{"formula": "ReWCr10", "sg": "P-1", "case": "+1% biaxial strain in the (001) plane", "xc": "r2SCAN meta-GGA", "largest Re–ligand distance in the first coordination shell [Å]": 2.922, "strain perpendicular to the (001) plane [%]": -0.754}
{"formula": "Ge₄SiC", "sg": "P3m1, trigonal", "case": "-2% isotropic strain within the (0001) plane", "xc": "r2SCAN meta-GGA", "strain perpendicular to the (0001) plane [%]": 0.768}
{"formula": "Na₄SeO₅", "sg": "I4, tetragonal", "xc": "HSE06 hybrid DFT", "effective mass of electrons [mₑ]": 0.51}
{"formula": "W₄Ru₂CoCu", "sg": "Amm2, orthorhombic", "xc": "r2SCAN meta-GGA", "lattice parameter along the a axis [Å]": 2.749, "unit cell dimension b [Å]": 5.396, "c-axis length [Å]": 15.24, "ρ_calc [g/cm^3]": 15.58, "mean NN distance [Å]": 2.675, "shortest bond length from Ru to its first coordination sphere [Å]": 2.683}
{"formula": "Bi₂Si₃O₉", "sg": "P6₃/m, hexagonal", "xc": "SCAN", "remark": "doubtful: it includes the strain energy of another functional's geometry", "formation enthalpy [eV atom⁻¹]": -2.44}
{"formula": "Li₂Ba₂SbBi", "sg": "P-6m2, hexagonal", "case": "strained +4.5% in shear between [0001] and [11-20]", "xc": "HSE06 hybrid DFT", "calculated energy gap [eV]": 1.15}
{"formula": "calcium peroxide (CaO₂)", "sg": "C2/c, monoclinic", "xc": "HSE06 hybrid DFT", "atomic volume [Å³ per atom]": 12.5}
{"formula": "RbPH", "sg": "P1, triclinic", "case": "with the lattice vectors of CsPH", "xc": "HSE06 hybrid DFT", "Debye temperature from elastic constants [K]": 145.6}